Calculated properties

r2SCAN run on ScZr2N3 in Immm, (010) surface finished: surface energy = 1.59 J/m²
r²SCAN with independent particles and HSE06's gap, at long wavelengths run on NaYGeO4 in Pnma finished: long-wave birefringence by independent particles = 0.028, long-wave refractive index by independent particles = 1.72